| formula | symmetry | theory | cell volume per atom [A^3/atom] |
|---|---|---|---|
| GdCoSi | P4/nmm | r²SCAN | 18 |